Calculated properties

We ran DFT-HSE06 on neutral V_Al in tetragonal La2FeAlO6 (I4/m, No. 87) (40-atom cell) (remark: not the ground state; doubtful: the run may have ended in a false, metastable or unconverged electronic or spin state) and found that its calculated largest gap near EF is 1.175 eV, its calculated occupied-unoccupied gap is 0.000 eV, its net spin magnetic moment per cell is 9 Bohr magnetons and its largest local spin magnetic moment μ_spin is 2.332 Bohr magnetons. We ran DFT-HSE06 on a (100) slab of tetragonal SrIrBN (P4/nmm, No. 129) (16.9 Å film) and found that its density of states N(E) averaged over approximately EF ± 0.2 eV is 0.264 states/eV per atom. We ran DFT-r2SCAN on rhombohedral Ga3Al4P6As (R3m, No. 160) and found that its lattice parameter a is 3.888 angstrom and its lattice parameter c is 66.64 angstrom. We ran DFT-r2SCAN on neutral V_K (6-fold site) in monoclinic K2AuAsS4 (P21/m, No. 11) (32-atom cell, from the pure elements) and found that its E_f is 3.83 eV. When Sn_Cd in stannite Cu2CdGeSe4 (I-42m, No. 121) (1 in 4) is calculated with DFT-HSE06, the calculated occupied-unoccupied gap is 0.000 eV. When a (101) slab of tetragonal AgF2 (I4/mcm, No. 140) (11.1 Å film) is calculated with DFT (LDA) (remark: doubtful: the cells may differ in a second way, such as a distortion that only some of them made, so their differences needn't come from the stated change), the work function Φ is 6.96 eV. When a (110) slab of tetragonal CoPt (P4/nmm, No. 129) (7.6 Å film) is calculated with DFT-HSE06, the work function Φ is 4.78 eV. When the (100) surface of Pt7Ga2Sn (I4/mmm) (4.0 Å film) is calculated with mBEEF (remark: doubtful), the density of states N(E) averaged over approximately EF ± 0.2 eV is 0.535 states/eV per atom. We ran DFT-PBEsol on neutral Ti_i in tetragonal Ti5Ge2Sb (I4/mcm, No. 140) (32-atom cell) (remark: doubtful: it relaxed to a cell whose proportions differ from the given one's by over 8%) and found that its density of states N(E) averaged over approximately EF ± 0.4 eV is 0.902 states/eV per atom. We ran DFT-PBEsol on monoclinic Sc5MoN6 (C2/m, No. 12) and found that its density of states N(E) averaged over approximately EF ± 0.4 eV is 0.358 states/eV per atom. We ran N12-SX on L12 Pd3Sn (Pm-3m) and found that its calculated occupied-unoccupied gap is 0.000 eV. When Au_Cu in tetragonal CuAl7 (P4/mmm, No. 123) (1 in 4) is calculated with PET-OMat-S (machine-learned potential), the substitution energy E_sub is -0.40 eV.